DFT results

| compound | symmetry | system | functional | first inflection of the F K edge with a whole hole [eV] | first peak of the F K edge with a whole hole [eV] | cross-section at the first peak of the F K edge with a whole hole [Mb] | tallest peak of the F K edge with a whole hole [eV] |
|---|---|---|---|---|---|---|---|
| barium zinc fluoride | Cmc2_1, orthorhombic | element: F, hole: whole | r2SCAN, with a whole hole | 687.8 | 689.3 | 0.595 | 689.3 |
| SnB2O3F2 | P31m | element: F, hole: whole | r2SCAN, with a whole hole | 688.3 | 688.9 | 0.443 | 692.0 |
| SnS2O6F2 | P2_1/c, monoclinic | element: F, hole: whole | r2SCAN, with a whole hole | 688.4 | 688.8 | 1.321 | 688.8 |